DFT results

At the r2SCAN level, Ta5W4 (space group I4/mmm) shows a formation energy of -0.08 eV atom⁻¹.
At the RPA@r²SCAN level, Mo$_4$CuGeC$_2$ (space group P-6m2) shows a formation energy of 0.03 eV atom⁻¹.
According to SG4, Mg$_3$Hg$_5$S$_7$Se (space group P3m1) has a formation energy of -0.57 eV atom⁻¹.
According to RPA@r²SCAN, ZnSe (space group P6$_3$/mmc) has a formation energy of -0.60 eV atom⁻¹. As measured, ZnSe (F-43m) has a formation enthalpy of -163 kJ/mol, or -0.846 eV/atom.
According to revTPSS, BiTlF$_6$ (space group R-3) (remark: doubtful: it includes the strain energy of another functional's geometry) has a formation energy of -2.06 eV atom⁻¹.
According to PBEsol, Ni2CuIn (space group Pmmn) has a formation energy of -0.10 eV atom⁻¹.
At the PBEsol level, Ba2Au6AlTl5 (space group Pm) shows a formation energy of -0.36 eV atom⁻¹.
According to SOGGA, CaS$_2$C$_2$O$_6$Cl$_6$ (space group R-3) (remark: doubtful: it includes the strain energy of another functional's geometry) has a formation energy of -1.10 eV atom⁻¹.